Computed values

bare NiSi(010), in the setting Pnma, whose b is the shortest axis, surface Si atom (bonded to 4 Ni and Si, and to Si of the adsorbate; 0.1 Å above the adsorbate-free surface's top heavy atom) beside reacted SiCl4 (split into Cl3Si (on Ni and Si) and Cl (on Si)), coverage 0.89 per nm²
functional: r2SCAN+rVV10
remark: the thin slab distorts; the surface is metastable, as it has a lower form; other products may be lower
shortest bond length Si-Ni: 2.27 Å
longest bond length Si-Ni: 2.43 Å
bond length Si-Si: 2.48 Å
bond length Si-Si (to the adsorbate): 2.34 Å